PBEsol ΔSCF on r2SCAN geometries predicts that the lithium interstitial (Li(i)) in alpha-quartz silica (charge +1, atom: Si with 4 O at 1.59 to 1.64 Å and 1 Li at 2.55 Å, 2.6 Å from the defect) (remark: such values missed their lab check; the frozen core may make Si's shifts 10 to 20% too large) has a core-level Si 2p binding-energy shift (relative to the perfect crystal) of 1.19 eV.
r2SCAN-D4/SMD//B3LYP-D4 gives the oxidation of the Ge–H bond in the germanium cluster model GeH2(GeH3)-H by HO2⁻ in water (3 further explicit waters, etchant at 1 mol/L, one-step oxidation) (remark: this method missed its lab check; B3LYP-D4 and ωB97M-V disagree, so the saddle may be misplaced; ωB97M-V's barriers for Ge and SiGe are far above those from measured etch rates) a Gibbs energy barrier at 25 °C (largest rise from the reactants or any minimum reached first) of 82.8 kJ/mol and a log10 of the Eyring rate per bond in s⁻¹ (25 °C, 1 mol/L of etchant) of -1.7.
HSE06 gives Cl substituting for Se in free-standing monolayer 1T-ZrSe2 a most stable charge with Fermi level in mid gap of 1 e, a highest stable charge of 1 e and a lowest stable charge of 0.00 e.
CCSD(T)//PBE0-D3(BJ) predicts that the gas-phase reaction SiMe3(OH) → SiMe2(OH) + Me has a bond dissociation enthalpy at 298 K of 388.7 kJ/mol.
PBE0-D3(BJ)//ωB97X-D3(BJ) predicts that the gas-phase dissociation Mg(EtCp) → Mg + EtCp (remark: not checked against measurements) has a bond dissociation energy at 0 K of 1.88 eV.
HSE06 on r2SCAN geometries gives an O atom (bonded to 2 Ga and 2 Zn; 2.82 Å from the defect) at an O vacancy holding one H (charge -1; as H on metal; the missing O was bonded to 1 In, 1 Ga and 1 Zn; nearest metals In at 2.0 Å, Zn at 2.0 Å, Ga at 2.0 Å, Ga at 3.0 Å and Zn at 3.7 Å) in low-density a-InGaZnO4 (ρ = 4.75 g/cm³) (remark: such values missed their lab check; a learned potential made the glass; it may ionize in a larger cell; metals trap two of the electrons, and in HSE06 such forms are almost never as stable as charge +1) a quadrupole coupling C_Q of ¹⁷O of -2.94 MHz.
PBEsol gives wurtzite GaN with Sb on 16.7% of the cation sites (stress-free, one quasi-random Ga40Sb8N48 cell) (remark: not checked against measurements; the gap is narrow, which makes responses unsure) a static permittivity perpendicular to c (at fixed strain) of 20.49 and a static permittivity along c (at fixed strain) of 22.61.
r²SCAN gives an O atom (bonded to 1 Ga and 3 Zn; to 1 Ga and 2 Zn without the defect; 3.56 Å from the defect) at an O vacancy holding two H (charge 0; as two H on metals; the missing O was bonded to 1 Ga and 3 Zn; nearest metals Zn at 2.0 Å, Zn at 2.1 Å, Ga at 2.6 Å, Zn at 2.8 Å and Zn at 3.3 Å) in non-crystalline In–Ga–Zn oxide with [In]:[Ga]:[Zn] = 1:3:6 (remark: not checked against measurements; a learned potential made the glass; with the core hole its sign may differ) an initial-state O 1s binding-energy shift (relative to its element's mean in the defect-free film) of -0.14 eV and an initial-state O 1s binding-energy shift (relative to the same atom without the defect) of 0.02 eV.
ωB97M(2)//PBE0-D3(BJ) gives the gas-phase reaction AlMe2(NiPr2) → AlMe2 + NiPr2 (remark: not checked against measurements) a bond dissociation enthalpy at 298 K of 394.4 kJ/mol.
rev-vdW-DF2 predicts that the reaction CHCHC* → C2H2* + C* on Al-terminated θ-CuAl2(001) (remark: this method missed its lab check) has an activation barrier from the adsorbed reactant of 1.13 eV.
RPBE predicts that atomic Cl adsorbed on bare Cu(100) (coverage 0.99 per nm²) (remark: the same calculation in r2SCAN+rVV10 missed its lab check) has an adsorption energy (negative if bound) of -3.09 eV and an adsorption energy (against half a free Cl2 molecule) of -1.80 eV.
transition-state theory on RPBE//r2SCAN+rVV10 gives the reaction SnCl4(g) + H* → SnCl3* + HCl(g) (exchange with a surface group; the two bonds swap partners) at a surface Ge atom next to Si on H-passivated Si(001)-(2×1) (2.36 nm² cell) (remark: not checked against measurements; a lower path may exist) a log10 of the rate of crossing the barrier in s⁻¹ (from the gas at 1 Torr, per free site, 400 °C) of -12.7, a log10 of the rate of crossing the barrier in s⁻¹ (from the gas at 1 Torr, per free site, 600 °C) of -9.2, a log10 of the rate of crossing the barrier in s⁻¹ (from the gas at 1 Torr, per free site, 800 °C) of -7.0 and a log10 of the rate of crossing the barrier in s⁻¹ (from the gas at 1 Torr, per free site, 1000 °C) of -5.4.
scalar-relativistic MP2 gives a free pair of neutral nickel and mercury atoms (lowest electronic state found, relative to the separate atoms) (remark: not checked against measurements; less sure, as one determinant describes the pair poorly) an interaction energy (1.8 Å apart) of 4.750 eV.
transition-state theory on rev-vdW-DF2//r2SCAN+rVV10 gives the reaction MoO2Cl2 → MoO2Cl* + Cl* at a full inhibitor layer of ethanol (bound by EtOH → C2H5O* + ½ H2; 5.9 per nm²) on bare Mo(110) (1.54 nm² cell, gas at 10 Pa) (remark: not checked against measurements; from a constrained structure, not a true saddle; the adsorbed precursor is ionized, so this holds only at about one per cell; the inhibitors move aside, over an unknown barrier; the top may be a constrained point on the way into the layer; with estimated vibrations) a Arrhenius activation energy of the reaction from the adsorbed state (400 °C) of 0.51 eV and a log10 of the rate constant of the reaction from the adsorbed state in s⁻¹ (400 °C) of 8.0.
r2SCAN+rVV10 gives a shorted capacitor of polar (Pca21) Hf0.5Zr0.5O2 (001) between IrAl(110) electrodes (8 cation planes thick, ordered alloy, CsCl-type IrAl strained to fit the film, abrupt single-domain model, polarization counted from cubic fluorite, polarized from bottom to top, with one O moved from the film's outermost layer into the electrode at the bottom interface, one per 79 Å², neutral cell, planes counted from the interface that the polarization points away from) (remark: not checked against measurements) a defect-induced band shift relative to the Fermi level in cation plane 1 of -0.26 eV, a defect-induced band shift relative to the Fermi level in cation plane 2 of -0.27 eV, a defect-induced band shift relative to the Fermi level in cation plane 3 of -0.24 eV, a defect-induced band shift relative to the Fermi level in cation plane 4 of -0.19 eV, a defect-induced band shift relative to the Fermi level in cation plane 5 of -0.15 eV and a defect-induced band shift relative to the Fermi level in cation plane 6 of -0.12 eV.
LDA on r2SCAN+rVV10 geometries predicts that W in place of Ti at the 180° domain wall on (100) in tetragonal BaTiO3 (with a and b clamped to SrTiO3, charge +2, defect at (0.5, 0.5, 0.5) of the non-polar parent's cell, one defect per 65 Å² of wall, wall moving held flat) (remark: not checked against measurements; uncorrected for its images' field, which can attract the wall; may not be converged with the cell's length) has a barrier for the wall to step through the defect (easier direction) of 0.289 eV, a barrier for the wall to step through the defect (harder direction) of 0.290 eV, a highest overall climb for the wall to pass the defect (easier direction) of 0.353 eV and a highest overall climb for the wall to pass the defect (harder direction) of 0.353 eV.
r2SCAN+rVV10 gives SiH2Cl2 adsorbed on hydroxylated α-Al2O3(0001), with 15.3 bridging OH per nm² (coverage 0.73 per nm², intact) (remark: a bond of the surface opens) a deformation energy of the surface of 1.17 eV, a deformation energy of the adsorbate of 3.02 eV, an interaction energy of the deformed adsorbate and surface of -4.76 eV, a nonlocal dispersion term of the adsorption energy of -0.33 eV, a zero-point energy change on adsorption of 0.06 eV and a highest harmonic wavenumber of the adsorbate of 2269 cm-1.
rev-vdW-DF2//r2SCAN+rVV10 gives the reaction AlMe3 → AlMe2* + Me* (AlMe3 = trimethylaluminium) at a full inhibitor layer of bis(dimethylamino)dimethylsilane (bound by SiMe2(NMe2)2 → SiC6H17N2* + ½ H2; 1.9 per nm²), less one molecule per cell, on clean Ru(0001) (1.57 nm² cell) (remark: not checked against measurements) a reaction energy (from the separated reactants to the adsorbed products) of -2.07 eV.
ωB97M-V//r2SCAN+rVV10 gives the reaction [C2H3O2]* + HfCp2Me2 → Me* + [C2H3O2]Hf(C5H5)2Me* (HfCp2Me2 = bis(cyclopentadienyl)dimethylhafnium) at a full inhibitor layer of acetic acid (bound by AcOH + OH* → C2H3O2* + H2O; 6.7 per nm²) on amorphous HfO2 with 6.7 OH per nm² (1.19 nm² cell) (remark: not checked against measurements; from a constrained structure, not a true saddle; one patch of a glass that a learned potential made) a transition-state energy (relative to the separated reactants) of 0.92 eV and an activation barrier (from the adsorbed state) of 1.87 eV.
r2SCAN-D4//ωB97X-D3(BJ) predicts that e + Ir(OH) → Ir+ + OH- + e (ion-pair production, gas phase) (remark: not checked against measurements; a ground state's spin is unsure) has a thermochemical threshold energy at 0 K of 10.72 eV.
r2SCAN with semicore states gives the 96 O atoms in non-crystalline In–Ga–Zn oxide with [In]:[Ga]:[Zn] = 1:3:2 (defect-free, quenched sample 3) (remark: such values missed their lab check; a learned potential made the glass) a mean size of the quadrupole coupling C_Q of ¹⁷O (over all) of 3.91 MHz, a mean size of the quadrupole coupling C_Q of ¹⁷O (over the 58 bonded to 3 metals) of 4.74 MHz and a mean size of the quadrupole coupling C_Q of ¹⁷O (over the 36 bonded to 4 metals) of 2.61 MHz.
HSE06 on r2SCAN+rVV10 geometries gives the 180° (010) wall between ferroelectric domains of Pca21 orthorhombic Hf0.750Zr0.250O2 (with the tetragonal pattern kept and the polar layers in register, one random arrangement of 216 sites) (remark: not checked against measurements) a wall energy of 338 mJ/m² and a mean barrier for the wall to move one step, held flat (with oxygen staying in its cation tetrahedron) of 59 mJ/m².
scalar-relativistic PBE0 gives a free pair of neutral cadmium and thallium atoms (lowest electronic state found, relative to the separate atoms) (remark: not checked against measurements; lacks spin-orbit coupling, which matters here) an interaction energy (2 Å apart) of 4.972 eV, an interaction energy (2.2 Å apart) of 1.970 eV, an interaction energy (2.4 Å apart) of 0.619 eV, an interaction energy (2.6 Å apart) of 0.027 eV and an interaction energy (2.8 Å apart) of -0.209 eV.
rev-vdW-DF2 predicts that CH3OH* → CH2OH* + H* on W(110) (remark: not checked against measurements) has a reaction energy (each species adsorbed separately) of -0.60 eV.
r2SCAN+rVV10 gives polar orthorhombic (Pca21) ZrO2 with Gd on 6.25% of the cation sites and compensating vacancies on 1.56% of the O sites ((001) film at -3% biaxial strain, one quasi-random Zr30Gd2O63 cell) (remark: not checked against measurements) a lattice constant a of 5.118 Å, a lattice constant b of 4.935 Å and a lattice constant c of 5.233 Å.
r2SCAN+rVV10 gives (001)-oriented polar orthorhombic Hf0.5Zr0.5O2 (space group Pca2_1) between short-circuited (110)-oriented molybdenum electrodes (8 cation planes thick, ordered alloy, bcc Mo strained to fit the film, abrupt single-domain model, polarization counted from cubic fluorite, with 1 O removed for each outermost cation at its top interface, polarized away from the top interface, at the interface that the polarization points toward) (remark: not checked against measurements) an areal density of contacts from the film's Hf to the electrode's Mo of 13.9 per nm², a shortest length of contacts from the film's Hf to the electrode's Mo of 2.80 Å and a mean length of contacts from the film's Hf to the electrode's Mo of 3.25 Å.
RPBE//rev-vdW-DF2 gives the reaction TiF4* + H* → TiF3* + HF* on Si-terminated C49-TiSi2(021) (axes a < c < b) (remark: this method puts whole depositions too far uphill; the surface itself rearranges) a reaction energy (each species adsorbed separately) of 1.11 eV.
HSE06+rVV10 on r2SCAN+rVV10 geometries predicts that one In atom on free-standing pristine monolayer InSe (remark: not checked against measurements) has a barrier to pass through the sheet from where it lands of 1.73 eV.
PBEsol gives Mg-Zr co-doped wurtzite AlN with 12.5% Mg and 12.5% Zr on the cation sites (stress-free, one quasi-random Al36Mg6Zr6N48 cell) (remark: the same calculation in r2SCAN+rVV10 missed its lab check) an optical permittivity perpendicular to c of 5.18 and an optical permittivity along c of 5.50.
HSE06 gives the Σ3 (77-5)/(-1 -1 11)[1-10] asymmetric tilt grain boundary in diamond-cubic Si (remark: not checked against measurements; a lower structure may exist; may depend on the cell's size) a grain boundary energy of 0.902 J/m².
DD-PBE0 on HSE06 geometries predicts that a copper-on-zinc substitution paired with the hydrogen interstitial (Cu(Zn)–H(i)) in zinc oxide (charge +1, spin 1/2, about Cs symmetry, nucleus: Zn with 4 O at 1.96 to 2.02 Å, 3.04 Å from the atom with the most spin, mean of 2 alike) has a quadrupole coupling eQVzz/h of ⁶⁷Zn of 7.59 MHz and a net spin on the atom (in its Voronoi cell) of 0.000 electrons.
RPBE//rev-vdW-DF2 gives zirconium disilicide (111) (space group Cmcm, orthorhombic) (outer planes as cut: Si/Zr/Zr/Si at depths of 0.0/0.1/0.9/1.0 Å, axes: 3.7 × 14.8 × 3.7 Å) (remark: not checked against measurements) a surface energy (at mid-range chemical potentials) of 1.5 J/m².